Q: What does a mean-field microkinetic model on rev-vdW-DF2 (worse than guessing on published processes) give for thermal ABC-type ALD of NbSi2 (A = NbI5, B = SiHCl3, C = H2) on Si-terminated NbSi2(10-12) (doses: 10 Pa for 2 s then 100 Pa for 10 s then 100 Pa for 10 s, with 5 s purges) (remark: this model missed its lab check; saturation is unsure, as dense layers rebuild the surface; etching; that may be false, as this functional puts deposition too far uphill)?
A: The net Nb deposition per ALD cycle at 200 °C is -0.82 atoms/nm² and the net Si deposition per ALD cycle at 200 °C is -1.6 atoms/nm².